crystal, space group, case, functional, remark, result
bixbyite In2O3, "Ia-3, #206", "N on the O site (N(O)), q = +2, point group C1", RPBE at r²SCAN's lattice, -, nitrogen–oxygen bond distance in the defect center 1.415 Å
the gas-phase dissociative electron attachment e⁻ + GaMe(OMe)2 → GaMe(OMe) + OCH3⁻, -, -, CCSD(T)//ωB97X-D3(BJ), not checked against measurements, thermochemical onset at 0 K 2.47 eV
NTa, "P-6m2, #187", "Ag on the Ta site (Ag(Ta)), rich limits from the elemental reference phases or the onset of spontaneous vacancy formation, neglecting secondary compound phases", PBEsol on r²SCAN geometries, not checked against measurements, dissolution energy of Ag from bulk Ag (Ta-rich) 5.06 eV; dissolution energy of Ag from bulk Ag (N-rich) 2.39 eV
Ag, "Fm-3m, #225", substitutional Sb (Sb(Ag)), RPBE + defect scattering theory, -, dilute-limit defect resistivity per at.% 7.32 μΩ cm per at.%
ThMn12-type Be12Ti, -, crystal structure from r2SCAN, PBEsol + Boltzmann transport with a constant mean free path, not checked against measurements, "three-axis average of the transverse orbital MR at a field-mean free path product of 100 T nm 1.5 %; three-axis average of the transverse orbital MR at a field-mean free path product of 1000 T nm 42 %; orbital contribution to the longitudinal magnetoresistance at Bλ = 100 T nm, averaged over x, y and z 1.0 %; orbital contribution to the longitudinal magnetoresistance at Bλ = 1000 T nm, averaged over x, y and z 28 %"
an isolated pair of neutral Si and Cu atoms, -, "lowest electronic state found, the interaction energy over the bare nuclei's repulsion", scalar-relativistic r²SCAN, not checked against measurements, screening function χ at an internuclear separation of 1.8 Å -0.000467; screening function χ at an internuclear separation of 2 Å -0.000845
aqueous-phase scission of the germanium–silicon bond in GeH(GeH3)2-SiH3 (a molecular model for SiGe) by the F⁻ ion, -, "3 extra explicit H2O, [etchant] = 1 M, direct route, no adduct", ωB97M-V/SMD//B3LYP-D4, this method missed its lab check, "ΔE_elec of the reactant complex vs. separated reactants -25.1 kJ mol⁻¹; electronic energy of the first intermediate relative to the separated reactants (with the bond broken and a new group on the center) 107.1 kJ/mol; ΔE_el(separated reactants → IM2, bond broken and new group on the central atom) 105.1 kJ mol⁻¹; electronic energy ΔE of the third TS (transfer of H) measured from the isolated reactants 127.8 kJ mol⁻¹; electronic energy of the exit-channel complex relative to the separated-reactant asymptote 8.4 kJ mol⁻¹"
gas-phase reaction Sb(OH)3 → Sb(OH)2 + OH, -, -, r²SCAN-D4//PBE0-D3(BJ), not checked against measurements, DH_298 (bond dissociation enthalpy) 370.4 kJ mol⁻¹